compound  space group  theory  remark  result
cubic CaMn$_{3}$Si$_{4}$O$_{12}$  Im$\bar{3}$, no. 204  r2SCAN+U  -  shear modulus 157 GPa; Young's modulus 392 GPa
Ba2InSbSe5  Cmc21  DFT-r2SCAN  -  formation energy -1.40 eV per atom
rhombohedral ZnAl$_{2}$S$_{4}$  R$\bar{3}$m, no. 166  r2SCANh  -  formation energy -1.13 eV per atom
hexagonal TiFeSi  P$\bar{6}$2m, no. 189  DFT-r2SCAN  -  magnetisation 0.14 T; size of the spin polarisation at Fermi level 29 %
Rb2Co2O5  Cmc21  r2SCAN+U  -  density 3.91 g/cm³
monoclinic NaAgFeF$_{6}$  C2, no. 5  r2SCAN+U  the magnetic order is undecided  largest atomic moment 4.02 μB; magnetisation 0.00 T; lead of parallel spins over the best other order -0.4 meV per magnetic atom
Li10N3Br  P-6m2  DFT-r2SCAN  -  density 1.76 g/cm³; energy above competing phases -4 meV/atom; cohesive energy 2.89 eV/atom
TiFeRu4Ge2  I41/amd  r2SCAN+rVV10  -  magnetic moment 0.51 μB per atom